{"formula": "fcc Li", "xc": "AM05", "calculated VBM–CBM gap [eV]": 0.00, "measured": "Li (bcc, Im-3m): band gap 0 eV (a metal, no gap)"}
{"formula": "HfSiC2", "sg": "R3m", "case": "+2.4% biaxial strain in the (0001) plane", "xc": "GW (G0W0@PBE)", "calculated VBM–CBM gap [eV]": 1.81}
{"formula": "Heusler ZrNi2In", "sg": "Fm-3m", "xc": "PBEsol", "calculated VBM–CBM gap [eV]": 0.00}
{"formula": "zinc-blende BeS", "sg": "F-43m", "case": "+1% uniaxial strain along [110]", "xc": "HSE06@PBE", "calculated VBM–CBM gap [eV]": 3.98, "measured": "unstrained BeS (F-43m): band gap 5.5 eV"}
{"formula": "trigonal Mg2N2Sr", "sg": "P-3m1", "xc": "AM05", "calculated VBM–CBM gap [eV]": 1.86}
{"formula": "rock-salt CsCl", "sg": "Fm-3m", "xc": "HSE06+D3(BJ)", "calculated VBM–CBM gap [eV]": 6.31, "measured": "CsCl (Pm-3m): band gap 8.3 eV"}
{"formula": "rhombohedral Mg2O6SiTi", "sg": "R3", "xc": "HSEsol", "calculated VBM–CBM gap [eV]": 5.20}
{"formula": "half-Heusler NiSiTi", "case": "external pressure of 10 GPa", "xc": "PBEsol", "calculated VBM–CBM gap [eV]": 0.82}